DFT results

| compound | space group | case | measured | method | surface energy [J/m2] |
|---|---|---|---|---|---|
| (001)-oriented monoclinic Pd3AgBi surface | Cm | - | - | r2SCAN+rVV10 | 1.26 |
| (311)-oriented orthorhombic Rb2PbO3 surface | Cmc21 | - | - | DFT (r2SCAN) | 0.44 |
| (001)-oriented orthorhombic MoNiB2 surface | Pnma | no spin | - | DFT (r2SCAN) | 2.23 |
| (102)-oriented stannite Cu2CdSnTe4 surface | - | - | - | r2SCAN+rVV10 | 0.49 |
| (121)-oriented orthorhombic W2NiB2 surface | Immm | no spin | - | DFT (r2SCAN) | 3.32 |
| (100)-oriented tetragonal MgHfN2 surface | I41/amd | - | - | r2SCAN+rVV10 | 1.62 |
| (001)-oriented monoclinic EuGd2Te4 surface | P2/m | - | - | DFT (r2SCAN) | 0.44 |
| (301)-oriented tetragonal SrPd4Sb2 surface | P42/mnm | - | - | DFT (r2SCAN) | 0.94 |
| (107)-oriented tetragonal Sr3Pd2 surface | I4/mmm | - | - | r2SCAN+rVV10 | 0.64 |
| (10-2)-oriented monoclinic Cs2TeSe3 surface | P21/c | - | - | r2SCAN+rVV10 | 0.22 |
| (211)-oriented fcc Co surface | - | - | Co (Fm-3m): mean surface energy 1.95 J/m² (solid at melting point) | DFT (r2SCAN) | 2.69 |
| (10-1)-oriented monoclinic Ag2MnSiSe4 surface | Pc | - | - | DFT (r2SCAN) | 0.35 |
| (001)-oriented orthorhombic ScTiGe4 surface | Amm2 | - | - | DFT (r2SCAN) | 1.36 |
| LaHo3S6 | P21/m | (100) surface | - | DFT (r2SCAN) | 0.84 |
| Ti5Ru3 | P4/mmm | (001) surface | - | DFT (r2SCAN) | 2.22 |
| Ni2Si | P-62m | (30-32) surface, no spin | - | DFT (r2SCAN) | 2.06 |
| (11-23)-oriented rhombohedral Y2Ti2Co15 surface | R-3m | - | - | DFT (r2SCAN) | 2.10 |
| (001)-oriented orthorhombic FeIr2 surface | Immm | - | - | DFT (r2SCAN) | 2.70 |
| (411)-oriented alpha-Ta5Si3 surface | - | - | - | DFT (r2SCAN) | 2.60 |
| (130)-oriented orthorhombic Cs2Au4Cd5 surface | Fmmm | - | - | DFT (r2SCAN) | 0.40 |
| Sc10Ge3Sb3 | P-62m | (0001) surface | - | DFT (r2SCAN) | 1.09 |
| (10-10)-oriented trigonal Cs2SnF6 surface | P-3m1 | - | - | DFT (r2SCAN) | 0.20 |
| (001)-oriented tetragonal Cu3SiTe4 surface | I-42m | - | - | r2SCAN+rVV10 | 0.50 |
| (112)-oriented tetragonal HfZrTi2As2 surface | I4mm | - | - | DFT (r2SCAN) | 1.73 |